Crystal & Space group & Functional & Formation enthalpy [eV atom⁻¹] \\
\hline
Sc3Te2Se2 & C2/m & r²SCAN+rVV10 & -1.72 \\